Relaxed structures from a DFT study of these cases:
- an N vacancy with added Cl near the interface of Si3N4 on the polar faces of Al0.25Ga0.75N
- an N vacancy near the interface of Si3N4 on the polar faces of Al0.25Ga0.75N

They can include metastable forms and reference structures, such as a clean host or a free molecule. Learned potentials proposed many of the starting structures, and made any amorphous part.

A periodic cell (Al20ClGa55H21N145Si50, charge +1, net moment 1 μB), relaxed in HSE06:
292
Lattice="11.4786 0 0 -0.4415 11.4701 0 -0.3003 -0.2072 23.7841" pbc="T T T"
H 7.297 10.317 0.02
N 10.197 1.2 0.472
N 0.038 6.632 0.537
N 9.174 4.408 0.679
N 6.992 1.982 0.796
N 3.831 2.715 0.832
N 0.749 3.523 0.838
N 6.089 5.027 0.763
N 2.126 8.9 0.841
N 10.565 9.681 0.824
N 4.305 11.077 0.772
N 8.307 7.373 0.92
N 5.246 8.042 0.91
N 1.638 0.416 0.957
N 3.101 5.807 0.962
N 7.473 10.421 1.007
Ga 8.743 2.499 1.238
Ga 10.141 7.859 1.331
Al 9.254 10.969 1.314
Ga 6.539 0.276 1.416
Ga 3.365 0.894 1.431
Al 0.406 1.679 1.351
Ga 5.688 3.192 1.392
Ga 10.951 4.873 1.393
Ga 7.833 5.574 1.438
Al 4.765 6.27 1.448
Ga 1.789 7.052 1.368
Al 0.841 10.189 1.417
Ga 2.579 4.095 1.453
Ga 6.989 8.631 1.54
Ga 3.904 9.328 1.489
N 8.795 2.519 3.247
N 9.232 10.939 3.232
N 0.362 1.76 3.266
N 10.968 4.85 3.307
N 10.107 7.843 3.293
N 0.866 10.077 3.326
N 6.531 0.208 3.365
N 3.501 0.958 3.377
N 5.667 3.324 3.351
N 2.58 4.055 3.401
N 7.831 5.55 3.364
N 4.832 6.331 3.37
N 1.737 7.114 3.366
N 6.954 8.614 3.45
N 3.904 9.323 3.414
Ga 1.693 0.452 3.897
Ga 10.102 1.247 3.927
Ga 7.002 2.016 3.916
Ga 9.207 4.289 3.941
Al 3.048 5.831 3.906
Ga 10.552 9.65 3.921
Ga 3.91 2.757 3.978
Ga 0.808 3.523 3.953
Al 6.093 5.057 3.966
Ga -0.027 6.61 3.983
Ga 8.335 7.344 3.97
Al 5.22 8.08 4.005
Al 2.147 8.854 3.984
Ga 7.456 10.438 3.954
Ga 4.35 11.145 4.024
N 3.01 5.845 5.839
N 1.707 0.471 5.872
N 10.105 1.236 5.88
N 6.996 1.962 5.894
N 3.908 2.754 5.922
N 0.785 3.547 5.912
N 9.261 4.304 5.896
N 6.117 5.045 5.854
N -0.021 6.562 5.94
N 8.344 7.364 5.913
N 5.2 8.13 5.886
N 2.178 8.852 5.886
N 10.545 9.656 5.879
N 7.426 10.46 5.909
N 4.377 11.133 5.978
Al 6.554 0.219 6.517
Ga 3.465 0.969 6.546
Ga 0.395 1.739 6.534
Ga 8.768 2.502 6.497
Ga 5.679 3.261 6.522
Ga 2.581 4.053 6.502
Al 10.993 4.802 6.506
Ga 7.881 5.558 6.481
Ga 4.784 6.321 6.501
Al 1.737 7.096 6.472
Ga 10.124 7.875 6.514
Ga 6.979 8.652 6.482
Al 3.906 9.369 6.509
Ga 0.855 10.155 6.507
Ga 9.212 10.928 6.512
N 6.548 0.222 8.427
N 8.766 2.51 8.444
N 11.007 4.79 8.41
N 7.84 5.556 8.426
N 1.746 7.096 8.37
N 6.947 8.636 8.434
N 3.936 9.334 8.404
N 3.442 1.009 8.514
N 0.429 1.7 8.511
N 5.647 3.29 8.487
N 2.628 4.009 8.466
N 4.842 6.316 8.468
N 10.122 7.913 8.477
N 0.886 10.205 8.476
N 9.209 10.934 8.465
Ga 9.213 4.31 9.007
Al 6.119 5.035 9.041
Ga -0.009 6.593 8.986
Ga 8.304 7.367 8.964
Al 5.227 8.091 9.013
Al 1.739 0.463 9.141
Ga 10.098 1.25 9.086
Ga 6.992 2.002 9.082
Al 3.914 2.762 9.088
Ga 0.866 3.51 9.102
Ga 3.041 5.809 9.073
Ga 2.17 8.862 9.084
Ga 10.594 9.74 9.083
Ga 7.432 10.415 9.065
Ga 4.324 11.14 9.051
N 9.219 4.318 10.941
N 6.157 5.01 10.949
N 8.343 7.401 10.895
N 5.21 8.082 10.907
N 10.079 1.309 11.038
N 3.92 2.771 10.993
N 2.981 5.83 11.023
N 0.002 6.643 10.954
N 7.433 10.409 11.042
N 4.278 11.05 10.998
N 1.709 0.461 11.073
N 7.051 1.983 11.059
N 0.841 3.493 11.097
N 2.189 8.803 11.063
N 10.608 9.795 11.069
Ga 10.124 7.942 11.307
Ga 10.997 4.845 11.497
Ga 7.899 5.628 11.528
Ga 6.473 0.175 11.6
Al 0.37 1.711 11.627
Al 8.792 2.585 11.578
Ga 5.683 3.231 11.625
Ga 4.794 6.266 11.553
Ga 6.965 8.603 11.555
Al 3.932 9.271 11.585
Ga 3.495 0.975 11.69
Al 1.712 7.068 11.671
Ga 9.137 11.036 11.693
Ga 2.615 4.049 11.774
Ga 0.968 10.129 11.817
H 0.247 1.523 13.207
H 3.729 1.128 13.284
N 6.084 0.031 13.432
N 8.907 2.992 13.385
N 10.893 5.099 13.438
N 8.267 5.877 13.431
N 6.828 8.251 13.443
N 4.984 6.08 13.46
Cl 9.666 8.815 13.457
N 1.535 7.072 13.562
N 4.014 8.712 13.558
N 5.551 3.141 13.719
N 2.923 4.245 13.662
N 8.981 0.099 13.814
H 0.032 4.373 13.841
N 1.494 9.79 13.812
Si 9.226 4.586 13.926
H 4.265 9.639 13.94
H 6.52 3.379 13.955
Si 8.162 7.424 14.074
Si 5.369 7.604 14.061
Si 4.52 4.627 14.218
Si -0.022 6.668 14.165
Si 2.383 8.359 14.33
H 0.461 2.591 14.363
H 9.293 11.102 14.354
Si 5.558 1.356 14.453
Si 6.937 11.241 14.512
Si 8.795 1.777 14.583
N 0.556 3.346 15.051
Si 2.172 3.877 15.143
Si 0.867 10.6 15.116
N 7.213 1.431 15.168
N 1.508 0.798 15.381
N 10.645 10.665 15.544
N 9.223 4.349 15.589
N 3.374 2.722 15.71
N 8.414 7.802 15.742
N 4.635 0.454 15.772
N 10.067 1.849 15.78
N 5.646 7.662 15.762
N 6.581 10.187 15.79
N 4.685 4.823 15.947
N -0.372 6.739 15.889
N 2.784 8.053 16.021
Si -0.123 0.816 16.149
Si 10.609 3.453 16.051
Si 3.006 1.166 16.155
H 9.06 5.125 16.215
N 1.934 5.235 16.262
Si 6.99 8.598 16.317
Si 9.805 7.549 16.758
Si 4.342 7.931 16.776
N 1.255 10.018 16.751
Si 5.25 10.869 16.79
H 6.399 2.046 16.932
Si 4.525 3.334 16.853
Si 3.432 5.386 17.063
Si 0.492 5.712 17.056
Si -0.393 10.203 17.159
N 4.22 9.58 17.392
N 11.056 4.193 17.496
Si 2.483 9.17 17.46
N 5.674 2.349 17.588
H 6.806 6.044 17.7
N 2.563 1.356 17.793
N 10.276 8.902 17.776
N -0.167 0.317 17.868
N 6.826 0.118 18.039
N 9.396 6.412 17.951
N 4.037 6.694 17.962
N 7.055 8.767 18.017
N 3.483 3.998 18.063
H 1.996 0.627 18.197
N 0.596 6.734 18.462
H 8.713 2.139 18.569
Si 7.92 5.985 18.662
Si 7.349 10.361 18.742
Si 2.663 2.725 18.806
Si 10.047 3.877 18.936
Si 5.885 1.278 19.022
N 9.63 2.2 19
N 8.346 4.424 19.211
Si 10.559 6.501 19.247
N 2.094 8.842 19.19
Si 10.347 0.678 19.293
N 8.963 10.662 19.352
Si 10.092 9.287 19.487
Si 6.486 8.12 19.585
Si 4.262 6.272 19.686
N 4.967 -0.072 19.817
N 1.296 3.029 19.837
Si 1.595 7.263 19.806
N 3.816 2.284 19.974
N 5.414 4.901 20.03
N 10.923 4.969 19.95
N 2.555 5.857 20.139
N 7.488 6.858 20.106
N 4.879 7.92 20.129
N 6.39 2.479 20.233
N 9.884 7.768 20.172
N 6.627 9.75 20.178
Si 7.095 4.048 20.305
N 2.126 0.317 20.363
N -0.041 9.887 20.428
Si 1.705 10.062 20.43
Si 1.121 4.654 20.483
Si 4.886 3.362 20.617
Si 3.76 0.725 20.66
Si 4.77 9.738 20.66
Si 1.118 1.595 20.915
H -0.402 10.696 20.947
N 10.98 0.927 21.006
Si 8.682 7.37 21.328
N 0.685 7.363 21.407
H 0.137 8.22 21.354
N 3.127 9.888 21.523
Si 7.251 10.089 21.775
N 8.365 0.273 22.021
N 7.34 4.322 22.038
N 0.768 4.828 22.193
N 9.537 6.028 22.218
N 8.189 8.739 22.179
H 7.558 0.826 22.327
N 4.057 0.939 22.334
N 4.498 3.642 22.269
N 5.52 10.145 22.259
Si 9.803 1.251 22.383
N 1.659 2.294 22.4
N 10.101 3.031 22.383
H 5.454 6.137 22.391
Si -0.175 6.237 22.502
Si 8.952 4.402 22.691
Si 5.755 4.748 22.793
Si 4.043 10.828 22.809
Si 3.413 2.411 22.898
Si 0.36 3.346 22.901
H 1.894 8.681 23.605
H 10.217 9.456 23.587
H 7.953 7.33 23.695
H 4.977 7.887 23.676

A periodic cell (Al20ClGa55H21N145Si50, charge +1, net moment 1 μB), relaxed in HSE06:
292
Lattice="11.4786 0 0 -0.4415 11.4701 0 -0.3003 -0.2072 23.7841" pbc="T T T"
H 7.321 10.302 0.017
N 10.2 1.2 0.468
N 0.038 6.632 0.537
N 9.173 4.408 0.677
N 6.995 1.98 0.786
N 3.833 2.716 0.83
N 0.75 3.523 0.838
N 6.091 5.026 0.762
N 2.131 8.897 0.835
N 10.569 9.679 0.821
N 4.306 11.079 0.768
N 1.642 0.414 0.948
N 8.311 7.37 0.92
N 5.251 8.04 0.906
N 3.106 5.805 0.955
N 7.479 10.418 1.005
Ga 8.744 2.497 1.238
Al 0.412 1.676 1.347
Ga 10.144 7.858 1.334
Al 9.26 10.967 1.314
Ga 6.544 0.273 1.409
Ga 3.368 0.894 1.43
Ga 5.692 3.188 1.39
Ga 10.951 4.871 1.393
Ga 7.835 5.572 1.439
Al 4.769 6.268 1.447
Ga 1.795 7.049 1.364
Al 0.847 10.187 1.412
Ga 2.583 4.095 1.453
Ga 6.993 8.628 1.539
Ga 3.909 9.327 1.483
N 8.802 2.512 3.241
N 9.242 10.933 3.228
N 0.369 1.754 3.259
N 5.675 3.318 3.348
N 10.974 4.842 3.304
N 10.114 7.836 3.292
N 0.876 10.071 3.32
N 6.54 0.203 3.357
N 3.51 0.953 3.372
N 2.589 4.05 3.397
N 7.837 5.543 3.362
N 4.84 6.325 3.366
N 1.747 7.107 3.361
N 6.962 8.608 3.446
N 3.915 9.318 3.407
Ga 1.702 0.448 3.892
Ga 10.111 1.242 3.923
Ga 7.01 2.009 3.915
Ga 0.817 3.515 3.95
Ga 9.213 4.281 3.939
Al 3.058 5.823 3.905
Ga 10.561 9.643 3.918
Ga 3.919 2.751 3.977
Al 6.1 5.05 3.965
Ga -0.017 6.601 3.979
Ga 8.341 7.336 3.967
Al 5.229 8.074 4.002
Al 2.159 8.848 3.976
Ga 7.464 10.433 3.951
Ga 4.36 11.14 4.02
N 3.026 5.833 5.834
N 1.721 0.464 5.861
N 10.117 1.227 5.873
N 7.008 1.953 5.889
N 3.92 2.745 5.92
N 0.798 3.534 5.905
N 9.27 4.291 5.89
N 6.127 5.034 5.853
N -0.005 6.545 5.934
N 8.35 7.35 5.908
N 5.213 8.123 5.883
N 2.197 8.841 5.874
N 10.559 9.64 5.874
N 7.438 10.452 5.901
N 4.391 11.125 5.973
Al 6.569 0.211 6.518
Ga 3.478 0.959 6.545
Ga 0.407 1.727 6.532
Ga 8.78 2.489 6.499
Ga 5.691 3.249 6.524
Ga 2.593 4.043 6.501
Al 11.003 4.782 6.498
Ga 7.893 5.542 6.48
Ga 4.798 6.314 6.499
Al 1.755 7.087 6.46
Ga 10.134 7.854 6.5
Ga 6.993 8.646 6.481
Al 3.921 9.362 6.508
Ga 0.875 10.147 6.489
Ga 9.225 10.919 6.506
N 6.569 0.216 8.424
N 8.779 2.493 8.443
N 11.016 4.759 8.4
N 7.852 5.531 8.428
N 1.771 7.087 8.356
N 6.968 8.628 8.431
N 3.958 9.328 8.405
N 0.919 10.197 8.447
N 9.235 10.916 8.45
N 3.461 0.998 8.512
N 0.446 1.684 8.502
N 5.66 3.277 8.489
N 2.64 4 8.466
N 4.859 6.311 8.466
N 10.132 7.868 8.46
Ga 0.024 6.554 8.947
Ga 8.305 7.344 8.948
Ga 9.226 4.284 9.019
Al 6.128 5.022 9.038
Al 5.249 8.088 9.013
Ga 10.626 9.71 9.031
Al 1.756 0.451 9.132
Ga 10.114 1.229 9.099
Ga 7.01 1.99 9.095
Al 3.927 2.751 9.086
Ga 0.877 3.489 9.103
Ga 3.061 5.8 9.067
Ga 2.189 8.855 9.076
Ga 7.46 10.414 9.079
Ga 4.351 11.136 9.056
N 6.159 5.005 10.945
N 0.048 6.586 10.914
N 8.359 7.372 10.897
N 5.245 8.084 10.91
N 10.101 1.298 11.03
N 3.928 2.763 10.991
N 9.228 4.3 10.965
N 3.004 5.826 11.02
N 10.691 9.675 10.975
N 7.47 10.416 11.038
N 4.306 11.055 11.005
N 1.725 0.449 11.066
N 7.066 1.983 11.074
N 0.854 3.482 11.103
Ga 10.164 7.885 11.141
N 2.223 8.793 11.06
Ga 11.01 4.826 11.49
Ga 7.897 5.605 11.526
Ga 4.813 6.274 11.544
Ga 7.01 8.624 11.539
Ga 6.518 0.166 11.628
Al 0.375 1.69 11.633
Al 8.818 2.546 11.609
Ga 5.691 3.226 11.624
Al 1.731 7.062 11.639
Al 3.96 9.277 11.568
Ga 3.51 0.966 11.683
Ga 2.626 4.041 11.762
Ga 0.964 10.116 11.791
Ga 9.273 10.954 11.771
H 0.301 1.586 13.218
H 3.749 1.162 13.293
N 8.929 2.982 13.426
N 6.886 8.28 13.445
N 6.057 0.057 13.456
N 10.843 5.226 13.452
N 8.17 5.826 13.461
N 4.981 6.123 13.459
N 1.505 7.132 13.555
Cl 10.121 8.267 13.552
N 4.038 8.748 13.553
N 5.522 3.18 13.701
N 2.912 4.287 13.653
N 1.507 9.82 13.817
H -0.018 4.487 13.883
Si 9.186 4.583 13.948
H 4.287 9.686 13.914
N 8.903 0.144 14.012
H 6.488 3.395 13.962
Si 8.123 7.361 14.109
Si 5.392 7.643 14.05
Si 4.513 4.663 14.205
H 0.415 2.647 14.309
Si 0.066 6.643 14.253
Si 2.405 8.412 14.328
Si 5.487 1.385 14.445
H 9.243 11.082 14.409
Si 6.879 11.302 14.584
Si 8.749 1.79 14.665
N 0.518 3.411 14.995
Si 2.154 3.89 15.12
Si 0.849 10.624 15.112
N 7.12 1.507 15.208
N 1.464 0.823 15.395
N 9.224 4.378 15.611
N 10.633 10.653 15.56
N 3.343 2.731 15.7
N 8.417 7.852 15.735
N 4.58 0.455 15.786
N 10.049 1.88 15.845
N 5.653 7.675 15.758
N 6.515 10.207 15.815
N 4.663 4.835 15.94
N -0.381 6.772 15.902
N 2.787 8.065 16.009
Si 10.608 3.473 16.057
Si -0.161 0.812 16.165
Si 2.967 1.179 16.164
H 9.054 5.146 16.244
N 1.91 5.261 16.239
Si 6.975 8.636 16.322
Si 4.496 3.344 16.846
Si 9.785 7.584 16.782
Si 4.34 7.94 16.771
N 1.261 10.034 16.75
Si 5.204 10.885 16.808
H 6.353 2.055 16.918
Si 3.413 5.402 17.049
Si 0.485 5.717 17.077
Si -0.383 10.208 17.172
N 4.207 9.577 17.412
N 11.061 4.211 17.502
Si 2.478 9.176 17.467
N 5.638 2.357 17.59
H 6.799 6.054 17.696
N 2.529 1.378 17.799
N 10.28 8.913 17.795
N -0.174 0.313 17.884
N 9.386 6.425 17.95
N 6.809 0.133 18.046
N 4.02 6.706 17.954
N 7.059 8.778 18.021
N 3.448 4.017 18.05
H 1.955 0.654 18.203
H 8.726 2.146 18.544
N 0.586 6.746 18.465
Si 7.908 5.994 18.664
Si 7.335 10.377 18.746
Si 2.641 2.744 18.809
Si 10.042 3.884 18.945
Si 5.869 1.293 19.02
N 9.626 2.209 19.009
N 8.34 4.433 19.208
N 2.075 8.851 19.194
Si 10.339 0.684 19.304
Si 10.549 6.514 19.253
N 8.949 10.672 19.363
Si 10.08 9.302 19.505
Si 6.478 8.13 19.587
Si 4.253 6.281 19.68
N 4.949 -0.059 19.812
N 1.276 3.041 19.841
Si 1.586 7.274 19.815
N 3.798 2.303 19.973
N 5.404 4.91 20.02
N 10.913 4.983 19.953
N 2.545 5.867 20.139
N 7.479 6.866 20.106
N 4.87 7.928 20.123
N 6.376 2.49 20.23
N 9.871 7.777 20.176
N 6.612 9.76 20.178
Si 7.088 4.054 20.303
N 2.114 0.326 20.363
N -0.052 9.894 20.447
Si 1.695 10.072 20.436
Si 1.112 4.665 20.49
Si 4.875 3.375 20.615
Si 3.747 0.741 20.656
Si 4.757 9.75 20.657
Si 1.108 1.604 20.919
N 10.972 0.932 21.012
H -0.409 10.706 20.965
Si 8.67 7.377 21.333
N 0.675 7.369 21.409
H 0.13 8.229 21.36
N 3.116 9.893 21.523
Si 7.238 10.101 21.774
N 8.355 0.281 22.024
N 7.336 4.327 22.034
N 0.76 4.835 22.195
N 9.529 6.035 22.22
N 8.176 8.748 22.176
H 7.553 0.831 22.348
N 4.051 0.946 22.329
N 4.493 3.651 22.267
N 5.509 10.154 22.254
Si 9.796 1.255 22.389
N 1.655 2.303 22.4
N 10.098 3.036 22.382
H 5.455 6.14 22.39
Si -0.184 6.243 22.508
Si 8.947 4.405 22.691
Si 5.753 4.752 22.795
Si 4.035 10.835 22.807
Si 3.411 2.418 22.897
Si 0.356 3.352 22.903
H 1.901 8.678 23.599
H 10.223 9.454 23.583
H 7.956 7.322 23.695
H 4.983 7.883 23.671

A periodic cell (Al20ClGa55H21N145Si50), relaxed in HSE06:
292
Lattice="11.4786 0 0 -0.4415 11.4701 0 -0.3003 -0.2072 23.7841" pbc="T T T"
H 7.27 10.321 0.015
N 10.197 1.195 0.468
N 0.038 6.625 0.535
N 9.174 4.402 0.676
N 6.989 1.978 0.785
N 3.832 2.711 0.827
N 0.75 3.516 0.835
N 6.089 5.023 0.757
N 2.122 8.897 0.834
N 10.56 9.676 0.817
N 4.306 11.073 0.767
N 1.636 0.412 0.946
N 3.1 5.804 0.948
N 8.303 7.369 0.914
N 5.242 8.038 0.902
N 7.466 10.418 0.999
Ga 8.739 2.494 1.235
Al 0.405 1.673 1.348
Ga 10.137 7.854 1.329
Al 9.248 10.964 1.307
Ga 6.536 0.276 1.417
Ga 3.362 0.89 1.427
Ga 5.687 3.188 1.389
Ga 2.58 4.093 1.448
Ga 10.951 4.867 1.39
Ga 7.832 5.57 1.435
Al 4.762 6.266 1.444
Ga 1.789 7.048 1.366
Al 0.836 10.185 1.411
Ga 6.984 8.628 1.535
Ga 3.9 9.326 1.485
N 8.786 2.518 3.238
N 9.223 10.937 3.221
N 0.355 1.758 3.257
N 5.661 3.324 3.345
N 10.961 4.848 3.301
N 10.097 7.84 3.287
N 0.857 10.075 3.317
N 6.522 0.21 3.36
N 3.494 0.957 3.369
N 2.575 4.058 3.392
N 7.822 5.548 3.358
N 4.824 6.331 3.364
N 1.731 7.113 3.359
N 6.942 8.613 3.441
N 3.896 9.323 3.407
Ga 1.685 0.45 3.896
Ga 10.093 1.247 3.919
Ga 6.995 2.015 3.921
Ga 0.803 3.522 3.949
Ga 9.198 4.287 3.938
Al 3.04 5.832 3.91
Ga 10.542 9.649 3.918
Ga 3.903 2.757 3.974
Al 6.083 5.057 3.965
Ga -0.033 6.61 3.981
Ga 8.323 7.343 3.969
Al 5.21 8.081 4.007
Al 2.138 8.856 3.981
Ga 7.445 10.437 3.952
Ga 4.342 11.144 4.025
N 2.999 5.853 5.837
N 1.693 0.472 5.862
N 10.091 1.241 5.862
N 6.985 1.964 5.891
N 3.896 2.759 5.912
N 0.775 3.552 5.899
N 9.247 4.304 5.887
N 6.1 5.047 5.85
N -0.03 6.564 5.932
N 8.322 7.363 5.907
N 5.183 8.136 5.886
N 2.164 8.858 5.877
N 10.526 9.654 5.868
N 7.409 10.461 5.897
N 4.366 11.133 5.973
Al 6.543 0.219 6.526
Ga 3.453 0.973 6.543
Ga 0.379 1.744 6.527
Ga 8.758 2.501 6.505
Ga 5.666 3.262 6.527
Ga 2.571 4.059 6.503
Al 10.98 4.802 6.498
Ga 7.866 5.554 6.481
Ga 4.772 6.328 6.51
Al 1.727 7.107 6.477
Ga 10.104 7.871 6.509
Ga 6.962 8.659 6.492
Al 3.885 9.373 6.522
Ga 0.836 10.157 6.51
Ga 9.193 10.936 6.504
N 6.536 0.226 8.427
N 8.755 2.51 8.447
N 10.987 4.791 8.393
N 7.817 5.545 8.421
N 1.735 7.119 8.372
N 6.926 8.646 8.439
N 3.903 9.343 8.414
N 9.183 10.951 8.435
N 3.431 1.019 8.493
N 0.41 1.717 8.483
N 5.633 3.291 8.484
N 2.618 4.026 8.461
N 4.828 6.328 8.473
N 10.089 7.892 8.461
N 0.847 10.215 8.463
Ga 9.2 4.308 9.014
Al 6.096 5.034 9.047
Ga -0.014 6.586 8.962
Ga 8.264 7.356 8.956
Al 5.201 8.11 9.031
Al 1.719 0.479 9.121
Ga 10.092 1.244 9.11
Ga 6.981 2.002 9.096
Al 3.897 2.768 9.09
Ga 0.851 3.519 9.095
Ga 3.024 5.828 9.084
Ga 2.127 8.898 9.135
Ga 10.543 9.746 9.068
Ga 7.43 10.431 9.102
Ga 4.31 11.152 9.062
N 9.207 4.323 10.95
N -0.001 6.637 10.925
N 8.299 7.368 10.898
N 5.185 8.108 10.926
N 1.698 0.52 10.998
N 10.094 1.318 11.041
N 3.906 2.79 10.987
N 6.127 5.01 10.95
N 2.963 5.869 11.035
N 10.48 9.732 10.999
N 4.27 11.071 10.994
N 7.045 1.991 11.068
N 0.834 3.536 11.072
N 2.112 8.877 11.112
N 7.442 10.423 11.056
Ga 10.093 7.917 11.155
Ga 10.987 4.86 11.488
Ga 7.866 5.605 11.539
Ga 6.962 8.631 11.541
Ga 6.477 0.171 11.627
Al 0.378 1.734 11.628
Al 8.802 2.567 11.589
Ga 5.666 3.223 11.63
Ga 4.78 6.287 11.559
Al 3.879 9.308 11.602
Ga 3.456 0.977 11.679
Al 1.688 7.126 11.66
Ga 2.605 4.067 11.767
Ga 0.747 10.293 11.931
Ga 9.19 11.065 11.877
H -0.34 11.081 12.936
H 0.369 1.822 13.198
H 3.61 1.118 13.258
N 6.013 -0.011 13.446
N 8.963 2.984 13.389
N 6.917 8.265 13.448
N 10.853 5.225 13.455
N 8.188 5.811 13.465
N 5.015 6.087 13.466
N 1.535 7.098 13.586
Cl 10.149 8.265 13.572
N 4.078 8.692 13.578
N 8.902 0.101 13.659
N 5.553 3.129 13.73
N 2.935 4.271 13.661
H -0.004 4.484 13.877
H 4.314 9.637 13.929
N 1.65 9.767 13.922
H 6.526 3.359 13.958
Si 9.2 4.564 13.954
Si 8.16 7.348 14.111
Si 5.429 7.608 14.06
Si 4.538 4.627 14.214
H 0.446 2.676 14.282
Si 0.097 6.622 14.269
Si 2.464 8.358 14.384
Si 6.973 11.213 14.432
Si 5.608 1.327 14.478
Si 8.846 1.656 14.487
N 0.539 3.417 15.003
N 7.248 1.401 15.148
Si 2.175 3.872 15.13
Si 0.905 10.576 15.136
N 1.492 0.789 15.382
N 9.242 4.351 15.614
N 10.694 10.565 15.591
N 10.084 1.815 15.742
N 3.359 2.717 15.711
N 8.459 7.823 15.74
N 4.646 0.463 15.796
N 5.707 7.64 15.766
N 6.596 10.188 15.764
N 4.692 4.814 15.946
N -0.351 6.745 15.915
Si 10.613 3.415 16.036
Si -0.153 0.738 16.108
Si 2.993 1.155 16.148
N 2.84 7.997 16.064
H 9.115 5.131 16.241
N 1.941 5.232 16.266
Si 7.024 8.623 16.307
Si 4.523 3.32 16.843
Si 9.825 7.572 16.79
Si 4.405 7.905 16.792
N 1.339 10.042 16.812
Si 5.281 10.866 16.767
H 6.41 2.048 16.921
Si 3.448 5.383 17.062
Si 0.504 5.673 17.082
Si -0.315 10.185 17.198
N 4.281 9.556 17.4
N 11.064 4.162 17.493
Si 2.547 9.152 17.482
N 5.689 2.352 17.584
H 6.828 6.036 17.692
N 2.571 1.351 17.795
N 10.341 8.883 17.817
N -0.156 0.301 17.873
N 6.854 0.113 18.037
N 9.417 6.409 17.955
N 4.088 6.669 17.977
N 7.096 8.763 18.014
N 3.489 3.993 18.062
H 1.987 0.627 18.184
H 8.748 2.114 18.512
N 0.617 6.703 18.477
Si 7.936 5.975 18.658
Si 7.373 10.357 18.742
Si 2.668 2.718 18.8
Si 10.058 3.856 18.935
Si 5.908 1.268 19.008
N 9.633 2.181 19.005
N 8.359 4.414 19.209
N 2.128 8.816 19.212
Si 10.365 0.662 19.285
Si 10.574 6.488 19.259
N 8.982 10.645 19.371
Si 10.115 9.277 19.51
Si 6.506 8.116 19.578
Si 4.288 6.257 19.693
N 4.981 -0.077 19.813
N 1.301 3.017 19.836
Si 1.62 7.244 19.818
N 3.814 2.284 19.979
N 5.434 4.887 20.036
N 10.93 4.95 19.952
N 7.504 6.85 20.1
N 4.904 7.911 20.135
N 6.399 2.466 20.229
N 2.578 5.84 20.15
N 9.901 7.754 20.187
N 6.64 9.744 20.175
Si 7.107 4.034 20.301
N 2.142 0.302 20.367
Si 1.728 10.047 20.437
Si 1.133 4.639 20.485
N -0.018 9.87 20.453
Si 4.898 3.349 20.614
Si 3.774 0.723 20.652
Si 4.788 9.732 20.659
Si 1.13 1.582 20.912
N 10.992 0.917 21.007
H -0.373 10.689 20.962
Si 8.691 7.357 21.33
N 0.701 7.346 21.415
H 0.162 8.209 21.362
N 3.148 9.876 21.53
Si 7.265 10.081 21.772
N 8.377 0.263 22.02
N 7.348 4.309 22.035
N 0.775 4.816 22.193
N 9.544 6.014 22.218
N 8.197 8.727 22.178
H 7.571 0.812 22.336
N 4.07 0.933 22.329
N 4.507 3.634 22.266
N 5.537 10.143 22.259
Si 9.813 1.242 22.378
N 1.667 2.285 22.398
N 10.107 3.022 22.381
H 5.465 6.13 22.385
Si -0.168 6.225 22.503
Si 8.957 4.391 22.69
Si 5.762 4.74 22.788
Si 4.056 10.823 22.805
Si 3.421 2.403 22.892
Si 0.366 3.335 22.898
H 1.893 8.677 23.599
H 10.211 9.448 23.579
H 7.949 7.328 23.689
H 4.971 7.883 23.668
